Se-for-Si substitution in layer 2 of a-Ti₀.₃₃(Si,Ge)0.67/Si₀.₅Ge₀.₅ interface sample 4 (site 1, NN: 1 Ge + 3 Si) by HSE06 with spin–orbit coupling → E_seg relative to the bulk -1.45 eV, electron SBH shift -0.098 eV
Sb_Si in the film at the a-Ti₀.₅₀(Si,Ge)0.50/Si₀.₅Ge₀.₅ interface (sample 3, site 4, neighbors: 5 Ti, 1 Ge, 1 Si) by HSE06 with spin–orbit coupling → E_seg relative to the bulk -0.84 eV, electron SBH shift 0.094 eV